compound; system; functional; remark; Zn 1s BE shift (initial state only) vs. mean Zn BE of the defect-free film [eV]; change in the atom's initial-state Zn 1s binding energy on introducing the defect [eV]
a-InGaZnO (In:Ga:Zn = 1:3:6); "Zn atom (bonded to 4 O; 3.68 Å from the defect) at an O vacancy (charge +2; the missing O was bonded to 1 Ga and 2 Zn; nearest metals Zn at 1.8 Å, Ga at 2.4 Å, Zn at 2.5 Å, Zn at 2.7 Å and Ga at 2.8 Å)"; DFT-r2SCAN; "not checked against measurements; a learned potential made the glass; includes a lasting rearrangement of the glass; without the cell's charged background, about 0.2 eV higher per unit of positive charge; with the core hole its sign may differ"; 0.37; 0.48
In-Zn-O in the amorphous phase (In:Zn at. ratio 1:5); "Zn atom (bonded to 4 O; 3.96 Å from the defect) at interstitial H (charge +1; as a hydroxyl; nearest metals Zn at 2.3 Å, Zn at 2.4 Å, Zn at 2.5 Å, Zn at 2.5 Å and Zn at 2.8 Å)"; DFT-r2SCAN; "not checked against measurements; a learned potential made the glass; without the cell's charged background, about 0.2 eV higher per unit of positive charge; with the core hole its sign may differ"; -0.24; 0.01
amorphous Ga-Zn oxide (Ga:Zn = 2:1); "Zn atom (bonded to 3 O; 3.04 Å from the defect) at interstitial H (charge +1; as a hydroxyl; nearest metals Ga at 2.3 Å, Ga at 2.4 Å, Ga at 2.6 Å, Zn at 2.6 Å and Zn at 3.0 Å)"; DFT-r2SCAN; "not checked against measurements; a learned potential made the glass; without the cell's charged background, about 0.2 eV higher per unit of positive charge; with the core hole its sign may differ"; 0.83; 0.06
a-InGaZnO (In:Ga:Zn = 2:1:1); "Zn atom (bonded to 5 O; to 4 O without the defect; 3.49 Å from the defect) at an O vacancy (charge 0; the missing O was bonded to 1 In and 2 Ga; nearest metals Ga at 1.1 Å, Ga at 1.7 Å, In at 2.6 Å, In at 3.0 Å and Zn at 3.3 Å)"; DFT-r2SCAN; "not checked against measurements; a learned potential made the glass; with the core hole its sign may differ"; -0.25; 0.00
amorphous Ga-Zn oxide (Ga:Zn = 1:2); "Zn atom (bonded to 4 O; to 3 O without the defect; 3.81 Å from the defect) at an O vacancy holding one H (charge +1; as H on metal; the missing O was bonded to 1 Ga and 3 Zn; nearest metals Ga at 1.9 Å, Zn at 2.0 Å, Zn at 2.5 Å, Zn at 2.6 Å and Zn at 3.5 Å)"; DFT-r2SCAN; "not checked against measurements; a learned potential made the glass; without the cell's charged background, about 0.2 eV higher per unit of positive charge; with the core hole its sign may differ"; 0.31; -0.65
InGaZnO4 (amorphous, low density, 5.24 g/cm³); "Zn atom (with a share of the trapped electrons; neighbours O at 1.89 and 1.95 Å; nearest metal Zn at 2.56 Å; 1.77 Å from the defect) at an O vacancy with one H 3.7 Å away (charge -1; as H on metal; the missing O was bonded to 1 In and 2 Zn; the metals nearest to the vacant site are In at 1.7 Å, Zn at 1.8 Å, Zn at 1.9 Å, Zn at 2.5 Å and Zn at 3.2 Å)"; DFT-r2SCAN; "not checked against measurements; a learned potential made the glass; metals trap two of the electrons, and in HSE06 such forms are almost never as stable as charge +1; without the cell's charged background, about 0.2 eV higher per unit of positive charge; with the core hole its sign may differ"; 0.95; 0.95
amorphous Ga-Zn oxide (Ga:Zn = 1:5); "Zn atom (bonded to 4 O; 3.12 Å from the defect) at an O vacancy holding one H (charge -1; as H on metal; the missing O was bonded to 5 Zn; nearest metals Zn at 2.0 Å, Zn at 2.0 Å, Zn at 2.2 Å, Zn at 2.4 Å and Zn at 2.5 Å)"; DFT-r2SCAN; "not checked against measurements; a learned potential made the glass; it may ionize in a larger cell; metals trap two of the electrons, and in HSE06 such forms are almost never as stable as charge +1; without the cell's charged background, about 0.2 eV higher per unit of positive charge; with the core hole its sign may differ"; 0.17; -0.08
In-Zn-O in the amorphous phase (In:Zn at. ratio 1:2); "Zn atom (with a share of the trapped electrons; neighbours O at 1.92, 1.98 and 2.34 Å; nearest metal Zn at 2.51 Å; 1.62 Å from the defect) at an O vacancy (charge 0; the missing O was bonded to 2 In and 2 Zn; nearest metals Zn at 1.5 Å, Zn at 1.6 Å, In at 2.3 Å, In at 2.6 Å and Zn at 2.9 Å)"; DFT-r2SCAN; "not checked against measurements; a learned potential made the glass; with the core hole its sign may differ"; 0.86; 0.85